DFT results

According to HSE06 ΔSCF on r2SCAN+rVV10 geometries, a C atom (bonded to 3 H and N; one of 2 alike) of intact adsorbed SiH3(NMe2) on a-InGaZnO4 (6.9 OH/nm²) (areal coverage of 0.86 per square nanometer) (remark: its lab check passed, but had no case like this; one small patch, and a learned potential made the glass; the surface is metastable, as it has a lower form; partly dissociated, with a bond stretched by over 18%) has a C 1s binding energy (referenced to the vacuum level of the adsorbate-free surface, calibrated to one measured line) of 290.56 eV. At the r2SCAN+rVV10 level, Cl2 on am-SiO2 with a surface Si-CH3 concentration of 4.1×10¹⁴ cm⁻² (intact molecule, surface coverage 0.69 nm^-2) (remark: not checked against measurements; one small patch, and a learned potential made the glass; at best metastable, as a reacted form is lower in r2SCAN+rVV10) shows an E_slab+ads − E_slab − E_ads,free of -0.39 eV.